First-principles data

a single Co adatom on one layer of pseudomorphic Pd on Cu(100)
functional: r2SCAN+rVV10
remark: not checked against measurements; a lower route may have been missed; the adatom is partly embedded, or the surface buckles under it; probably depends on the cell's size; the added element's arrangement is assumed
hopping diffusion barrier in the easiest direction: 0.566 eV

a single Au adatom on bare monoclinic ZrO2(-111)
functional: r2SCAN+rVV10
remark: this method missed its lab check on barriers
hopping diffusion barrier in the easiest direction: 0.387 eV
hopping diffusion barrier in the second easiest direction: 0.502 eV

a single Mo adatom on monolayer WS2 under 3% of biaxial tension
functional: PBEsol
remark: the same calculation in r2SCAN+rVV10 missed its lab check on barriers; the search for paths was incomplete; the adatom is metastable, as it's lower once it enters or rearranges the surface; it may sink or react before it hops; a saddle lies slightly off the traced path; assumes that the spin changes freely along the path
hopping diffusion barrier in the easiest direction: 1.446 eV

single Sb adatom on F-terminated Si(111) (one F per surface Si atom)
functional: r2SCAN+rVV10
remark: this method missed its lab check on barriers; the adatom is metastable, as it's lower once it enters or rearranges the surface; an idealized termination
hopping diffusion barrier in the easiest direction: 0.011 eV

single Na adatom on the Zn(0001) surface
functional: r2SCAN+rVV10
remark: this method missed its lab check on barriers; a barrier under about 0.01 eV isn't resolved
hopping diffusion barrier in the easiest direction: 0.003 eV

single Al adatom on the Hf(0001) surface
functional: RPBE
remark: the same calculation in r2SCAN+rVV10 missed its lab check on barriers; the slab's magnetism may be an artefact
hopping diffusion barrier in the easiest direction: 0.201 eV

F/1T-PtS2 monolayer (single adatom)
functional: r2SCAN+rVV10
remark: this method missed its lab check on barriers
hopping diffusion barrier in the easiest direction: 0.655 eV

isolated Al adatom on clean m-HfO2(-111)
functional: rev-vdW-DF2
remark: the same calculation in r2SCAN+rVV10 missed its lab check on barriers
hopping diffusion barrier in the easiest direction: 0.794 eV
hopping diffusion barrier in the second easiest direction: 0.986 eV

O monomer on the bare WC(0001) surface with W termination
functional: RPBE
remark: the same calculation in r2SCAN+rVV10 missed its lab check on barriers
hopping diffusion barrier in the easiest direction: 0.942 eV

one Pd adatom on a θ-TaN(0001) slab whose next N layer is wholly NH
functional: r2SCAN+rVV10
remark: this method missed its lab check on barriers; the program warned about an electronic state; the slab's magnetism may be an artefact; an idealized termination
hopping diffusion barrier in the easiest direction: 0.162 eV

single adsorbed Al atom on Al(111) surface-alloyed with W to 25% of the top layer
functional: r2SCAN+rVV10 in VASP
remark: not checked against measurements; the added element's arrangement is assumed
hopping diffusion barrier in the easiest direction: 0.672 eV

a single W adatom on one layer of pseudomorphic Ru on Ta(110)
functional: r2SCAN+rVV10
remark: not checked against measurements; a lower site may have been missed; the adatom is metastable, as it's lower once it enters or rearranges the surface; it may sink or react before it hops; the adatom is partly embedded, or the surface buckles under it; the program warned about an electronic state; the slab's magnetism may be an artefact; the clean slab's structure differs between functionals; the added element's arrangement is assumed
hopping diffusion barrier in the easiest direction: 0.472 eV

single Rh adatom on monolayer h-BN
functional: r2SCAN+rVV10
remark: this method missed its lab check on barriers
hopping diffusion barrier in the easiest direction: 0.048 eV

a single Ta adatom on bare TaC(100)
functional: rev-vdW-DF2
remark: the same calculation in r2SCAN+rVV10 missed its lab check on barriers
hopping diffusion barrier in the easiest direction: 0.307 eV

a single Ag adatom on monolayer MoSe2
functional: HSE06//r2SCAN+rVV10
remark: the same calculation in r2SCAN+rVV10 missed its lab check on barriers
hopping diffusion barrier in the easiest direction: 0.055 eV

Ni single adatom on graphene, 1.5% biaxial stretch
functional: PBEsol
remark: the same calculation in r2SCAN+rVV10 missed its lab check on barriers
hopping diffusion barrier in the easiest direction: 0.415 eV